DFT results

compound  symmetry  functional  remark  result
VZr<sub>2</sub>Ge<sub>6</sub>  C222  DFT-HSE06  -  density of states within about 0.2 eV of the Fermi energy 0.287 states/eV per atom
Pd<sub>5</sub>Co  R32  DFT-PBEsol  -  lowest zone-center optical phonon frequency (negative if imaginary) 88.90 cm-1
MoTaNb<sub>2</sub>  Fm-3m  DFT-PBEsol  -  theoretical density 11.39 g cm⁻³; avg. NN distance r<sub>NN</sub> 2.798 Å; lattice constant a 6.462 Å; mean distance between the tantalum site and the 8 closest atoms 2.798 Å
MnGeSb2O8  Cmmm  DFT-PBEsol  not the ground state  E<sub>f</sub> -1.49 eV atom⁻¹